Simulation summary

Q: What does DFT-r2SCAN give for a neutral Sn interstitial in AuSn3Sb (P1) (30-atom cell)?
A: The density of electronic states g(E) within roughly 0.4 eV on either side of the Fermi level is 0.427 states/eV per atom.

Task: estimate the r2SCAN+SOC result for Ta4Mo3 (P6/mmm).
Answer: V/N 17.4 A^3/atom

Q: What does r2SCAN+D3(BJ)-ATM give for a neutral Li interstitial in V2WMoS8 (P-6m2) (36-atom cell, from the pure elements)?
A: The defect formation energy is -2.01 eV.

Task: estimate the DFT-HSE06 result for neutral Li_i in In6AlP6As (R3m) (42-atom host supercell, chemical potentials taken from the elemental phases) (remark: doubtful: it includes the strain energy of another functional's geometry).
Answer: defect formation energy 0.50 eV

Task: estimate the DFT-HSE06 result for the (100) surface of LaAuAl (Imm2) (4.6 Å film) (remark: doubtful: it includes the strain energy of another functional's geometry).
Answer: surface energy 1.20 J m-2

Task: estimate the DFT-r2SCAN result for Pb_Ge in antiperovskite Ca3GeN (1 out of 8).
Answer: a 4.805 Å, average bond length at the dopant site (12 nearest neighbors) 3.462 Å and relative change in volume per atom 0.831 %

Q: What does DFT-r2SCAN give for Br_S in 3R-lithium titanium disulfide (R-3m) (12.5% Br doping)?
A: The density of electronic states g(E) within roughly 0.4 eV on either side of the Fermi level is 0.547 states/eV per atom.

Task: estimate the PBEsol+DMFT result for Ti4Ni2P3 (Amm2).
Answer: max. long-lived d moment (PM state) 0.115 μB, largest instantaneous d-shell magnetic moment 1.631 μB and quasiparticle mass enhancement 1.193

Q: What does r2SCAN+rVV10 give for Cr_Fe in L10 NiFe (P4/mmm) (1 out of 16)?
A: The density of electronic states g(E) within roughly 0.4 eV on either side of the Fermi level is 0.702 states/eV per atom, the spin polarization near the Fermi level is -40.00 %, the net magnetic moment of the simulation cell (spin only) is 55.88 μB and the maximum local spin moment is 2.996 μB.

Q: What does DFT-HSE06 give for a (110) film of AgBSe2 (about 8 Å thick (on the ordered crystal's own axes), with S for the outermost Se)?
A: The electron affinity χ is 3.41 eV.

Task: estimate the PET-MAD-S 1.6 (machine-learned potential) result for LaPdAuIn (R3m) (remark: without LO-TO splitting).
Answer: ω_max(Γ) 159 cm-1

Task: estimate the optB88-vdW result for Sb_Hg (site 2 of 2) in CuHgSeBr (Pmma) (1 out of 8) (remark: doubtful: it includes the strain energy of another functional's geometry).
Answer: substitutional energy 1.28 eV

Task: estimate the PET-OMAD-S (machine-learned potential) result for In2GaSb3 (C2/m).
Answer: E_form 0.01 eV per atom

Task: estimate the rev-vdW-DF2 result for NbW3S7Se (P3m1).
Answer: density of electronic states g(E) within roughly 0.4 eV on either side of the Fermi level 0.216 states/eV per atom

Q: What does r2SCAN+D3(BJ) give for Cu2GeO3(010) surface (Cc) (10.6-Å-thick slab)?
A: The ionisation energy is 6.18 eV.

Task: estimate the mBEEF result for BaRuTeO6 (P312).
Answer: net magnetic moment μ 0.22 μB/atom